{"formula": "Gd2La2N3O", "sg": "#6", "xc": "GGA-PBEsol", "lowest optical phonon frequency at Γ (imaginary shown as negative) [cm^-1]": 94.27}
{"formula": "CaMgZnWO6", "sg": "R3", "xc": "GGA-PBEsol", "c44 [GPa]": 40.90, "Γ-point frequency of the computational cell's topmost phonon branch [cm^-1]": 776.9, "mixing energy relative to CaZn2WO6 and CaMg2WO6 in the R3 structure [meV atom⁻¹]": 10.47, "ν_VRH": 0.327, "polycrystalline longitudinal elastic wave velocity vl [km/s]": 5.950, "polycrystalline shear wave velocity [km/s]": 3.014}